Crystal & Space group & Case & Theory & Remark & Result \\
\hline
wurtzite AlN & P63mc & Li on Al's site next to Zn on Al's site, charge 0, spin 3/2, about Cs symmetry, nucleus: N with 2 Al at 1.86 Å, 1 Li at 1.96 Å and 1 Zn at 2.04 Å, 3.46 Å from the atom with the most spin & HSE & - & ¹⁴N A-tensor eigenvalue of smallest magnitude -4.53 MHz; intermediate-magnitude principal value of the ¹⁴N hyperfine tensor -5.04 MHz; largest-magnitude principal component of the nitrogen-14 hyperfine interaction 27.3 MHz; part of the ¹⁴N hyperfine constant a$_{iso}$ due to core-electron spin polarization -11.1 MHz \\
the reaction Ti(N(CH3)2)2Cl2* → Ti(N(CH3)2)Cl2* + N(CH3)2* on Si-terminated C54-TiSi2(111) precovered with 13.9 H per nm² & - & 1.36 nm² cell & r2SCAN+rVV10//rev-vdW-DF2 & the same calculation in rev-vdW-DF2 missed its lab check on clean surfaces' barriers; the surface itself rearranges; the layer rearranges into a higher form than its reference, and a lower one may exist; may include a further rebuilding of the surface; getting through the layer probably has a higher barrier & activation energy (E$_a$) relative to the adsorbed reactant state 0.18 eV; TS energy vs. gas-phase reactant -0.51 eV \\